Task: estimate the GGA-PBE result for B3NP2 (P3m1) (-0.75% uniaxial strain along [11-20]).
Answer: calculated smallest direct gap 0.515 eV

Q: What does GGA-PBEsol give for the hafnium niobium nitride Hf<sub>3</sub>Nb<sub>2</sub>N<sub>5</sub> (R-3m)?
A: The calculated band gap is 0.00 eV.